Relaxed structures from a DFT study of an O vacancy holding one H in amorphous In-Al oxide (In:Al = 2:1)

They can include metastable forms and reference structures, such as a clean host or a free molecule. Learned potentials proposed many of the starting structures, and made any amorphous part.

A periodic cell (Al20In40O90), relaxed in r2SCAN:
150
Lattice="12.4341 0 0 0 12.4341 0 0 0 12.4341" pbc="T T T"
O 8.75 2.902 0.052
O 7.954 8.413 0.119
In 0.727 4.319 0.199
Al 6.236 7.895 0.182
O 5.415 9.434 0.271
O 7.548 11.606 0.337
In 4.198 2.317 0.398
O 9.637 6.022 0.393
O 1.807 6.11 0.481
In 0.706 0.641 0.695
O 10.674 0.945 0.706
O 6.165 1.605 0.67
O 2.892 0.67 0.887
O 11.242 3.955 0.868
Al 2.373 9.035 1.221
In 10.512 11.303 1.176
O 6.891 4.662 1.388
O 2.13 3.668 1.644
In 3.426 5.361 1.605
Al 11.777 8.069 1.617
Al 10.276 5.254 1.926
O 6.309 7.411 1.888
O 0.015 11.48 1.903
O 3.502 7.914 1.959
O 0.836 8.846 2.07
O 2.608 10.57 2.071
Al 3.598 12.014 2.08
In 8.461 8.144 2.212
O 10.412 9.069 2.156
O 5.222 11.377 2.206
In 6.888 2.779 2.291
O 11.656 6.443 2.319
O 0.222 1.799 2.459
In 10.524 2.036 2.463
O 4.692 2.822 2.467
In 7.296 11.745 2.486
In 5.187 9.255 2.552
O 8.261 1.256 2.865
O 8.919 6.228 2.921
Al 1.219 3.09 3.013
Al 0.892 10.428 2.996
O 9.487 11.345 2.982
O 10.002 3.907 3.126
O 7.204 9.645 3.116
In 6.538 5.686 3.175
O 4.332 5.816 3.404
O 3.426 0.439 3.63
O 0.268 4.326 3.741
Al 3.312 7.274 3.666
Al 3.931 2.126 3.824
Al 0.199 6.066 3.778
Al 10.264 9.952 3.918
O 1.692 6.851 4.008
O 7.006 3.832 4.156
O 12 9.865 4.207
O 2.374 2.793 4.305
O 4.212 8.595 4.395
O 9.26 8.56 4.511
O 1.693 10.931 4.551
O 10.639 1.601 4.788
O 7.059 11.757 4.785
In 8.893 0.451 4.852
In 11.024 3.789 4.998
O 11.344 6.072 5.047
In 9.19 6.465 5.029
O 7.079 6.757 4.958
Al 2.81 12.155 5.122
O 4.831 2.053 5.322
In 7.686 9.727 5.32
O 9.643 10.928 5.452
Al 0.517 10.073 5.721
Al 7.558 3.492 5.811
Al 1.86 2.662 6.003
O 9.172 4.312 5.973
O 7.635 1.705 6.111
O 4.167 11.509 6.051
In 5.86 0.362 6.171
O 0.138 2.929 6.247
O 2.047 0.883 6.254
In 4.048 9.351 6.332
In 11.741 1.072 6.636
Al 4.685 3.195 6.638
In 5.949 6.616 6.598
O 6.107 9.225 6.578
O 12.339 11.506 6.64
O 6.075 4.342 6.699
O 3.04 3.781 6.758
O 11.956 8.926 6.826
O 2.045 9.783 6.819
In 11.728 6.828 6.963
O 9.581 6.684 7.158
O 4.09 7.173 7.227
O 1.334 6.652 7.251
In 10.399 10.468 7.354
O 10.034 0.41 7.688
O 8.506 9.51 7.676
O 5.072 2.18 8.002
In 1.588 11.752 7.989
O 11.603 5.074 8.071
O 6.559 12.165 8.091
O 8.096 3.246 8.2
In 2.679 5.377 8.2
In 9.636 4.554 8.285
In 1.381 8.428 8.341
In 8.267 1.154 8.528
O 6.65 7.098 8.514
In 6.618 10.109 8.503
O 0.399 0.989 8.693
In 8.622 7.587 8.727
In 6.241 3.609 9.048
O 4.603 9.543 9.073
O 1.551 3.853 9.224
O 11.065 10.717 9.232
O 3.003 0.023 9.322
O 4.538 5.114 9.378
In 4.743 7.46 9.361
Al 12.319 4.316 9.47
O 1.488 10.204 9.485
In 4.953 0.75 9.634
O 2.672 7.142 9.645
In 11.223 0.218 9.841
O 10.988 3.197 9.765
O 12.345 7.941 9.797
In 1.907 1.91 10.013
O 9.139 5.716 9.979
O 6.799 1.627 10.054
O 9.606 8.381 10.302
O 9.399 0.958 10.458
O 7.282 10.105 10.547
In 3.279 10.496 10.53
O 3.826 2.178 10.772
In 12.013 9.833 10.841
O 6.566 4.416 10.881
O 12.393 5.398 10.9
Al 5.033 5.188 11.124
In 10.677 6.728 11.087
O 4.943 11.639 11.117
In 1.343 7.238 11.267
O 5.416 6.909 11.405
Al 8.749 9.464 11.361
O 0.089 11.902 11.405
O 0.622 2.334 11.703
In 10.653 2.583 11.714
In 7.763 1.152 11.872
O 2.313 9.137 11.911
O 10.131 10.381 11.879
Al 6.237 10.759 11.896
In 8.114 4.838 12.102
O 11.907 8.042 12.302
O 4.159 4.438 12.389

A periodic cell (Al20HIn40O89, charge +1), relaxed in r2SCAN:
150
Lattice="12.4341 0 0 0 12.4341 0 0 0 12.4341" pbc="T T T"
In 0.853 4.362 0.117
O 7.921 8.445 0.141
Al 5.822 11.065 0.092
Al 6.212 7.933 0.157
In 4.315 2.3 0.34
O 1.886 6.151 0.324
O 9.672 6.005 0.417
O 5.3 9.408 0.413
O 6.304 1.469 0.593
In 0.819 0.731 0.81
O 10.703 1.003 0.764
O 2.972 0.673 0.901
O 11.415 4.072 0.955
In 10.771 11.292 0.961
Al 2.509 8.991 1.173
O 6.923 4.612 1.368
In 3.468 5.458 1.56
Al 11.883 8.067 1.582
O 2.135 3.807 1.695
O 5.432 11.575 1.811
O 6.335 7.378 1.867
O 0.185 11.523 1.925
Al 10.346 5.272 1.973
O 3.501 7.773 1.977
O 0.945 8.874 1.991
O 10.496 9.057 2.042
O 2.874 10.482 2.091
Al 3.712 12.024 2.061
In 6.958 2.725 2.237
In 8.515 8.137 2.181
O 4.778 2.693 2.391
O 11.716 6.491 2.381
O 0.251 1.862 2.526
In 10.532 1.914 2.641
In 5.21 9.126 2.606
In 7.508 11.754 2.636
O 9.613 11.332 2.736
O 8.963 6.226 2.923
O 8.313 1.259 2.969
Al 1.211 3.206 3.038
Al 0.998 10.389 2.983
O 10.068 3.886 3.136
In 6.56 5.661 3.147
O 7.173 9.698 3.1
O 4.338 5.768 3.438
O 3.583 0.374 3.636
Al 3.311 7.218 3.731
Al 3.964 2.116 3.776
Al 10.333 9.985 3.772
O 0.308 4.404 3.881
Al 0.194 6.143 3.898
O 6.987 3.807 4.084
O 1.675 6.957 4.12
O 12.061 9.832 4.133
O 2.405 2.767 4.26
O 4.218 8.578 4.397
O 9.271 8.606 4.363
O 1.753 10.914 4.526
O 10.658 1.664 4.812
O 7.092 6.777 4.904
O 7.13 11.806 4.861
In 9.198 6.558 5.032
In 11.015 3.858 5.063
Al 2.844 12.146 5.115
In 8.941 0.529 5.182
O 11.312 6.125 5.159
O 4.834 2.099 5.291
In 7.774 9.745 5.347
O 9.723 10.944 5.282
Al 7.487 3.573 5.741
Al 0.528 10.056 5.676
Al 1.879 2.673 5.961
O 9.07 4.441 5.962
O 4.189 11.499 6.059
In 5.814 0.423 6.168
O 2.065 0.888 6.218
O 7.555 1.825 6.199
O 0.165 2.953 6.266
In 4.06 9.34 6.357
O 6.132 9.185 6.515
In 11.802 1.098 6.642
Al 4.674 3.234 6.616
In 5.976 6.661 6.561
O 12.362 11.527 6.56
O 3.026 3.804 6.738
O 6.062 4.375 6.66
O 11.958 8.943 6.808
O 2.046 9.79 6.792
In 11.643 6.837 7.147
O 4.088 7.178 7.18
O 9.862 0.479 7.287
O 1.246 6.566 7.279
O 9.488 6.912 7.264
In 10.429 10.549 7.25
O 8.525 9.662 7.534
O 5.018 2.196 7.974
In 1.571 11.72 7.972
O 11.357 4.949 8.132
O 6.489 12.213 8.083
In 9.305 4.948 8.185
In 2.651 5.355 8.213
In 1.433 8.399 8.257
O 8.122 3.345 8.39
In 6.536 10.17 8.383
In 8.25 1.227 8.462
O 6.702 7.019 8.47
O 0.443 0.964 8.685
O 4.489 9.559 8.888
In 8.538 7.949 8.963
In 6.181 3.598 9.074
O 11.074 10.988 9.115
O 1.473 3.855 9.222
In 4.806 7.478 9.306
O 2.99 12.421 9.32
O 4.496 5.112 9.384
Al 12.19 4.192 9.472
O 1.412 10.167 9.474
In 4.955 0.701 9.599
O 2.695 7.185 9.581
O 12.287 7.856 9.649
In 11.275 0.432 9.968
O 6.747 1.66 10.006
In 1.964 1.948 9.973
O 11.189 2.785 9.95
O 9.068 6.021 10.026
O 7.259 9.396 10.136
O 9.245 0.613 10.259
O 9.783 8.791 10.548
In 3.271 10.443 10.457
In 11.855 9.773 10.56
O 3.885 2.175 10.735
O 6.564 4.494 10.866
O 12.262 5.324 10.875
Al 5.016 5.227 11.118
In 10.659 6.821 11.134
In 1.345 7.304 11.176
O 4.878 11.599 11.159
O 5.355 6.954 11.399
Al 8.415 9.727 11.451
O 12.174 11.727 11.587
In 7.838 1.103 11.709
O 0.81 2.281 11.781
O 2.429 9.099 11.871
In 10.771 2.729 11.957
In 8.116 4.876 12.091
H 9.873 10.505 12.087
O 11.982 8.098 12.244
O 8.768 2.91 12.324
O 7.573 11.274 12.297
O 4.194 4.423 12.396

A periodic cell (Al20HIn40O89, charge +1), relaxed in HSE06:
150
Lattice="12.4341 0 0 0 12.4341 0 0 0 12.4341" pbc="T T T"
In 0.831 4.378 0.109
O 7.918 8.454 0.145
Al 5.817 11.073 0.095
O 1.928 6.116 0.226
Al 6.216 7.94 0.153
In 4.335 2.3 0.352
O 9.655 5.959 0.4
O 5.311 9.415 0.437
O 6.314 1.507 0.582
O 10.769 1.025 0.8
O 2.978 0.702 0.941
In 0.845 0.8 0.895
In 10.789 11.32 0.942
O 11.414 4.061 0.961
Al 2.515 9.025 1.17
O 6.952 4.561 1.425
In 3.458 5.474 1.528
Al 11.888 8.064 1.582
O 2.11 3.853 1.701
O 5.449 11.603 1.808
O 6.342 7.356 1.855
O 0.205 11.542 1.9
Al 10.349 5.275 1.973
O 3.483 7.778 1.956
O 0.944 8.896 1.974
O 10.497 9.028 2.058
O 2.879 10.502 2.09
Al 3.729 12.034 2.074
In 8.517 8.144 2.177
In 6.933 2.686 2.289
O 4.776 2.655 2.417
O 11.733 6.481 2.37
O 0.264 1.89 2.591
In 5.226 9.089 2.601
In 7.518 11.736 2.648
In 10.543 1.936 2.657
O 9.609 11.307 2.702
O 8.978 6.245 2.918
O 8.314 1.241 2.973
Al 0.994 10.406 2.974
Al 1.227 3.242 3.064
O 10.083 3.897 3.143
O 7.167 9.69 3.095
In 6.55 5.645 3.157
O 4.33 5.779 3.397
O 3.586 0.369 3.654
Al 3.301 7.22 3.706
Al 3.964 2.104 3.808
Al 10.33 9.981 3.754
O 0.315 4.415 3.919
Al 0.191 6.147 3.898
O 6.97 3.798 4.109
O 1.67 6.962 4.108
O 12.06 9.852 4.123
O 2.419 2.783 4.278
O 4.218 8.57 4.371
O 9.258 8.616 4.37
O 1.753 10.912 4.518
O 10.642 1.672 4.809
O 7.088 6.744 4.91
O 7.143 11.809 4.861
In 9.197 6.566 5.024
In 11.016 3.86 5.07
O 11.306 6.129 5.15
Al 2.842 12.138 5.124
In 8.938 0.54 5.191
O 4.822 2.081 5.331
O 9.725 10.957 5.264
In 7.783 9.759 5.352
Al 0.538 10.057 5.667
Al 7.479 3.573 5.764
Al 1.879 2.662 5.973
O 9.07 4.438 5.956
O 4.192 11.487 6.047
In 5.813 0.398 6.162
O 2.071 0.88 6.223
O 7.542 1.819 6.205
O 0.16 2.923 6.259
In 4.069 9.334 6.328
O 6.136 9.237 6.503
O 12.371 11.527 6.549
In 11.792 1.085 6.637
Al 4.664 3.23 6.645
In 5.977 6.646 6.564
O 6.046 4.378 6.667
O 3.013 3.796 6.768
O 11.972 8.929 6.788
O 2.056 9.785 6.782
In 11.653 6.817 7.129
O 9.508 6.914 7.234
O 4.112 7.224 7.161
In 10.437 10.52 7.207
O 9.854 0.503 7.273
O 1.245 6.55 7.31
O 8.534 9.657 7.519
O 5.008 2.232 8.023
In 1.558 11.714 7.979
O 11.355 4.922 8.117
O 6.477 12.22 8.079
In 9.309 4.96 8.165
In 1.441 8.398 8.244
In 2.621 5.326 8.263
In 8.231 1.24 8.445
O 8.113 3.362 8.366
In 6.542 10.177 8.379
O 6.698 7.049 8.451
O 0.431 0.941 8.699
In 8.549 7.956 8.949
O 4.515 9.562 8.918
In 6.193 3.614 9.089
O 11.076 10.972 9.052
O 1.451 3.833 9.247
In 4.803 7.486 9.289
O 2.985 12.425 9.313
O 4.494 5.12 9.397
Al 12.162 4.165 9.473
O 1.428 10.163 9.458
In 4.933 0.725 9.616
O 2.698 7.188 9.569
O 12.317 7.871 9.662
In 11.233 0.397 9.935
O 6.731 1.675 10.002
In 1.933 1.927 9.998
O 11.193 2.743 9.961
O 9.108 6.074 9.955
O 7.288 9.402 10.113
O 9.211 0.594 10.223
In 3.279 10.451 10.437
In 11.815 9.766 10.522
O 9.792 8.797 10.556
O 3.84 2.153 10.772
O 6.598 4.563 10.849
O 12.204 5.285 10.874
Al 5.031 5.253 11.121
In 10.652 6.806 11.14
In 1.362 7.361 11.175
O 4.861 11.609 11.171
O 5.347 6.981 11.392
Al 8.414 9.729 11.447
O 12.074 11.665 11.547
In 7.819 1.088 11.686
O 0.809 2.275 11.815
O 2.444 9.124 11.87
In 10.794 2.719 11.961
In 8.099 4.805 12.157
H 9.831 10.477 12.154
O 8.791 2.865 12.277
O 11.981 8.051 12.252
O 7.558 11.287 12.268
O 4.272 4.425 12.425

A periodic cell (Al20In40O90), relaxed in HSE06:
150
Lattice="12.4341 0 0 0 12.4341 0 0 0 12.4341" pbc="T T T"
O 8.759 2.884 0.026
O 7.959 8.411 0.127
In 0.719 4.321 0.183
Al 6.242 7.901 0.179
O 5.429 9.439 0.277
O 7.52 11.628 0.334
In 4.194 2.321 0.42
O 9.619 5.981 0.378
O 1.82 6.095 0.417
In 0.718 0.633 0.692
O 10.67 0.958 0.728
O 6.164 1.649 0.65
O 2.889 0.677 0.913
O 11.25 3.953 0.865
Al 2.362 9.057 1.212
In 10.518 11.318 1.175
O 6.899 4.626 1.442
O 2.127 3.707 1.64
In 3.413 5.393 1.568
Al 11.771 8.069 1.612
Al 10.28 5.255 1.924
O 6.313 7.401 1.881
O 3.489 7.93 1.943
O 0.008 11.494 1.908
O 0.825 8.858 2.058
O 2.587 10.582 2.07
Al 3.59 12.013 2.097
In 8.457 8.152 2.217
O 10.408 9.052 2.168
O 5.209 11.366 2.221
In 6.853 2.747 2.333
O 11.665 6.435 2.304
O 0.251 1.81 2.443
In 10.576 2.057 2.463
O 4.686 2.765 2.496
In 5.188 9.249 2.541
In 7.286 11.728 2.48
O 8.212 1.228 2.87
O 8.935 6.244 2.92
Al 1.238 3.102 3.009
Al 0.88 10.434 2.997
O 9.478 11.33 2.965
O 10.014 3.906 3.121
O 7.194 9.638 3.11
In 6.527 5.683 3.187
O 4.326 5.826 3.359
Al 3.308 7.277 3.642
O 3.424 0.424 3.653
O 0.266 4.315 3.747
Al 0.198 6.054 3.765
Al 3.926 2.101 3.861
Al 10.259 9.955 3.915
O 1.695 6.834 3.982
O 6.986 3.83 4.172
O 11.994 9.873 4.211
O 2.373 2.788 4.314
O 4.209 8.591 4.373
O 9.243 8.575 4.516
O 1.686 10.929 4.552
In 8.881 0.457 4.829
O 10.627 1.599 4.767
O 7.064 11.753 4.781
In 11.021 3.787 4.998
O 11.348 6.068 5.035
In 9.194 6.481 5.022
O 7.078 6.721 4.972
Al 2.809 12.137 5.138
In 7.688 9.746 5.317
O 4.817 2.03 5.365
O 9.644 10.942 5.451
Al 0.521 10.074 5.724
Al 7.554 3.483 5.814
Al 1.857 2.646 6.009
O 9.173 4.306 5.973
O 7.63 1.7 6.096
O 4.173 11.497 6.05
In 5.87 0.335 6.168
O 0.128 2.893 6.231
O 2.053 0.871 6.264
In 4.062 9.339 6.307
In 11.724 1.055 6.624
In 5.96 6.577 6.613
O 6.117 9.28 6.572
O 12.346 11.506 6.649
Al 4.676 3.181 6.675
O 6.071 4.327 6.716
O 3.029 3.767 6.78
O 11.965 8.918 6.822
O 2.06 9.777 6.809
In 11.744 6.815 6.945
O 9.604 6.705 7.128
O 4.121 7.192 7.212
O 1.336 6.65 7.279
In 10.403 10.455 7.345
O 10.039 0.424 7.694
O 8.517 9.512 7.69
O 11.607 5.05 8.042
In 1.591 11.764 7.994
O 5.061 2.209 8.06
O 6.587 12.174 8.078
O 8.109 3.233 8.205
In 2.669 5.371 8.226
In 9.642 4.552 8.265
In 1.387 8.441 8.334
In 8.27 1.146 8.538
O 6.665 7.115 8.497
In 6.632 10.122 8.5
O 0.396 0.985 8.707
In 8.644 7.585 8.712
In 6.269 3.607 9.061
O 4.638 9.536 9.097
O 1.538 3.862 9.242
O 11.058 10.719 9.222
O 3.002 0.042 9.32
In 4.755 7.463 9.346
O 4.541 5.124 9.381
Al 12.303 4.327 9.47
O 1.51 10.219 9.466
O 2.682 7.154 9.636
In 4.93 0.781 9.675
In 11.216 0.211 9.83
O 10.987 3.207 9.784
O 12.369 7.978 9.804
O 9.178 5.752 9.903
In 1.888 1.917 10.016
O 6.795 1.623 10.061
O 9.603 8.377 10.308
O 9.4 0.947 10.457
O 7.288 10.105 10.55
In 3.292 10.486 10.506
O 3.784 2.172 10.812
In 11.981 9.836 10.835
O 6.597 4.475 10.859
O 12.375 5.415 10.891
Al 5.046 5.207 11.118
In 10.656 6.72 11.094
O 4.939 11.633 11.106
In 1.342 7.263 11.251
O 5.418 6.926 11.399
Al 8.746 9.458 11.363
O 0.05 11.895 11.416
O 0.622 2.33 11.712
In 10.658 2.578 11.717
In 7.756 1.153 11.873
O 2.318 9.15 11.904
O 10.12 10.373 11.9
Al 6.237 10.759 11.885
In 8.08 4.794 12.174
O 11.891 8.033 12.298
O 4.219 4.445 12.409

A periodic cell (Al20In40O90), relaxed in r2SCAN:
150
Lattice="12.4341 0 0 0 12.4341 0 0 0 12.4341" pbc="T T T"
In 0.858 4.337 0.125
Al 6.249 7.927 0.119
O 7.974 8.367 0.091
Al 5.817 11.105 0.166
O 7.528 11.551 0.298
In 4.24 2.321 0.362
O 9.65 5.986 0.42
O 1.848 6.155 0.382
O 5.369 9.412 0.377
O 6.206 1.556 0.579
In 0.773 0.674 0.744
O 10.666 0.966 0.728
O 2.925 0.667 0.902
O 11.392 4.068 0.894
In 10.713 11.268 0.996
Al 2.455 8.973 1.186
O 6.904 4.61 1.339
In 3.45 5.446 1.581
Al 11.836 8.021 1.561
O 2.139 3.775 1.7
O 6.342 7.378 1.837
Al 10.328 5.233 1.948
O 0.128 11.498 1.937
O 5.299 11.495 1.883
O 3.506 7.802 1.975
O 0.89 8.834 1.982
O 10.469 9.03 2.052
O 2.746 10.484 2.084
Al 3.613 12.004 2.076
In 6.915 2.721 2.228
In 8.513 8.101 2.16
O 4.724 2.728 2.423
O 11.687 6.454 2.378
O 0.219 1.841 2.468
In 7.542 11.732 2.509
In 10.497 1.863 2.611
In 5.225 9.147 2.574
O 9.642 11.331 2.799
O 8.299 1.252 2.944
O 8.941 6.184 2.918
Al 1.191 3.157 3.02
Al 0.959 10.365 2.977
O 10.068 3.845 3.104
In 6.571 5.654 3.118
O 7.205 9.671 3.066
O 4.347 5.788 3.434
O 3.507 0.365 3.644
Al 3.316 7.235 3.718
Al 3.926 2.093 3.788
Al 10.326 9.94 3.792
O 0.299 4.37 3.854
Al 0.191 6.11 3.875
O 6.982 3.801 4.073
O 1.68 6.921 4.086
O 12.052 9.777 4.145
O 2.364 2.738 4.268
O 4.227 8.591 4.381
O 9.269 8.553 4.375
O 1.726 10.883 4.532
O 10.655 1.61 4.793
O 7.12 11.755 4.808
O 7.083 6.758 4.9
In 11.009 3.804 5.024
In 9.192 6.501 5.019
In 8.931 0.467 5.129
O 11.316 6.086 5.142
Al 2.804 12.124 5.132
O 4.803 2.048 5.298
In 7.75 9.71 5.308
O 9.714 10.89 5.3
Al 7.48 3.517 5.731
Al 0.524 10.015 5.681
O 9.081 4.365 5.938
Al 1.851 2.643 5.971
O 4.172 11.478 6.045
In 5.824 0.363 6.124
O 7.536 1.761 6.128
O 2.03 0.864 6.234
O 0.134 2.92 6.262
In 4.064 9.331 6.349
In 5.926 6.576 6.52
O 6.129 9.181 6.53
In 11.78 1.055 6.649
Al 4.657 3.185 6.619
O 6.037 4.332 6.627
O 12.35 11.482 6.561
O 3.015 3.777 6.722
O 11.952 8.893 6.806
O 2.042 9.752 6.798
In 11.661 6.794 7.12
O 9.495 6.773 7.235
O 4.078 7.173 7.164
O 9.84 0.421 7.28
O 1.265 6.539 7.274
In 10.423 10.498 7.257
O 8.526 9.585 7.496
O 5.002 2.175 7.993
In 1.515 11.664 8.024
O 11.403 4.923 8.118
O 6.493 12.186 8.061
In 9.362 4.785 8.182
In 2.644 5.311 8.219
O 8.062 3.26 8.27
In 1.442 8.368 8.278
O 6.669 6.912 8.438
In 6.57 10.153 8.402
In 8.238 1.158 8.472
O 0.402 0.926 8.684
In 8.491 7.811 8.796
O 4.534 9.532 8.931
In 6.178 3.557 9.079
O 11.143 10.914 9.1
O 1.489 3.777 9.168
In 4.797 7.446 9.29
O 2.989 12.388 9.319
Al 12.224 4.135 9.446
O 4.495 5.088 9.368
O 1.45 10.125 9.503
In 4.941 0.693 9.622
O 2.709 7.134 9.592
O 12.355 7.846 9.672
O 11.163 2.787 9.91
In 11.256 0.345 10.004
O 6.749 1.612 10.021
In 1.933 1.882 9.984
O 9.068 5.678 10.077
O 7.364 9.41 10.133
O 9.247 0.663 10.277
O 9.796 8.36 10.285
In 3.296 10.427 10.482
In 11.802 9.726 10.642
O 3.845 2.152 10.747
O 12.345 5.277 10.834
O 6.508 4.401 10.892
Al 4.998 5.206 11.111
In 10.684 6.62 11.092
In 1.355 7.285 11.191
O 4.921 11.588 11.173
Al 8.702 9.383 11.286
O 5.389 6.931 11.37
O 12.379 11.841 11.548
In 7.813 1.088 11.773
O 0.794 2.31 11.767
O 10.035 10.392 11.765
In 10.756 2.688 11.916
O 2.442 9.07 11.885
In 8.116 4.83 12.041
O 11.937 7.996 12.232
O 8.764 2.877 12.369
O 4.121 4.443 12.376

A periodic cell (Al20HIn40O89, net moment 1 μB), relaxed in r2SCAN:
150
Lattice="12.4341 0 0 0 12.4341 0 0 0 12.4341" pbc="T T T"
Al 6.178 7.863 0.214
O 7.885 8.399 0.15
O 7.644 11.315 0.159
In 0.86 4.534 0.268
O 2.009 6.24 0.343
O 5.317 9.38 0.327
In 4.349 2.241 0.351
O 9.517 6.024 0.51
O 10.717 0.921 0.707
O 6.349 1.488 0.663
In 0.817 0.779 0.78
O 2.976 0.702 0.937
O 11.366 4.247 0.947
In 10.634 11.163 0.969
Al 2.448 8.985 1.147
O 6.844 4.561 1.475
In 3.554 5.456 1.581
Al 11.833 8.015 1.603
O 2.145 3.925 1.82
O 6.304 7.348 1.911
O 0.103 11.538 1.857
Al 10.291 5.255 2.041
O 3.516 7.854 1.983
O 0.877 8.863 1.952
O 10.425 9.011 2.014
O 2.731 10.516 2.026
O 5.342 11.413 2.112
Al 3.683 11.996 2.071
In 8.478 8.051 2.196
O 4.744 2.671 2.438
In 6.903 2.683 2.373
In 7.439 11.712 2.445
O 0.213 1.909 2.509
O 11.643 6.495 2.48
In 10.493 1.788 2.632
In 5.186 9.277 2.564
O 9.59 11.32 2.807
Al 0.942 10.412 2.916
O 8.298 1.204 2.963
O 8.906 6.153 3.009
Al 1.196 3.221 3.08
O 10.037 3.794 3.117
O 7.222 9.633 3.07
In 6.531 5.662 3.247
O 4.337 5.815 3.474
O 3.467 0.378 3.639
Al 3.316 7.283 3.718
Al 3.907 2.086 3.809
Al 10.281 9.944 3.801
O 0.277 4.421 3.895
Al 0.191 6.157 3.953
O 1.674 6.996 4.118
O 12.011 9.804 4.096
O 6.958 3.803 4.181
O 2.37 2.766 4.309
O 9.261 8.542 4.384
O 4.246 8.622 4.389
O 1.695 10.88 4.49
O 10.61 1.582 4.792
O 7.069 11.778 4.816
In 10.999 3.805 5.024
O 7.102 6.749 5.018
In 8.871 0.458 5.131
In 9.211 6.528 5.094
Al 2.783 12.105 5.101
O 11.314 6.1 5.216
In 7.689 9.731 5.222
O 4.806 2.075 5.315
O 9.625 10.85 5.335
Al 0.497 9.998 5.64
Al 7.488 3.534 5.825
Al 1.845 2.625 6.005
O 9.097 4.364 6
O 4.149 11.479 6.033
In 5.789 0.367 6.16
O 2.012 0.836 6.205
O 7.522 1.772 6.204
O 0.123 2.921 6.215
In 4.074 9.355 6.341
O 6.171 9.216 6.529
O 12.297 11.457 6.508
In 11.75 1.051 6.585
Al 4.671 3.214 6.642
In 6.017 6.734 6.692
O 2.03 9.744 6.743
O 3.012 3.751 6.779
O 6.069 4.369 6.754
O 11.937 8.884 6.8
In 11.677 6.781 7.205
O 4.121 7.266 7.231
O 9.803 0.403 7.266
O 1.291 6.472 7.282
O 9.502 6.795 7.288
In 10.398 10.549 7.283
O 8.557 9.616 7.802
O 5.038 2.172 7.992
In 1.469 11.709 7.959
O 6.461 12.139 8.082
In 9.406 4.786 8.21
O 11.435 4.891 8.173
In 1.476 8.333 8.201
In 2.598 5.208 8.315
O 8.138 3.248 8.387
O 0.341 0.995 8.495
In 8.201 1.1 8.479
In 6.555 10.076 8.473
O 6.683 7.333 8.61
In 8.689 7.842 8.954
O 4.491 9.561 8.997
In 6.211 3.538 9.097
O 11.112 11.027 9.135
O 2.957 12.36 9.248
O 1.484 3.695 9.282
O 4.517 5.099 9.389
In 4.704 7.487 9.386
O 1.373 10.086 9.402
Al 12.239 4.127 9.534
In 4.89 0.698 9.582
O 2.635 7.093 9.596
O 12.22 7.781 9.564
In 11.285 0.517 9.921
O 11.147 2.793 9.985
O 9.111 5.971 9.988
O 6.726 1.603 10.053
In 1.798 1.743 10.21
O 9.232 0.515 10.275
In 11.821 9.651 10.441
O 7.055 9.963 10.539
In 3.156 10.514 10.464
O 9.696 8.802 10.613
O 3.8 2.097 10.773
O 6.589 4.486 10.869
O 12.309 5.327 10.877
O 0.572 0.176 11.144
Al 5.015 5.18 11.126
O 4.815 11.641 11.148
In 10.619 6.652 11.228
In 1.291 7.279 11.17
O 5.332 6.901 11.438
Al 8.492 9.725 11.585
In 7.88 1.116 11.76
O 2.377 9.09 11.838
Al 6.06 10.717 11.904
O 0.759 2.602 11.972
In 10.908 2.744 12.04
H 11.852 10.506 11.983
In 8.043 4.769 12.238
O 8.861 2.888 12.33
O 11.948 7.811 12.295
O 4.221 4.371 12.416
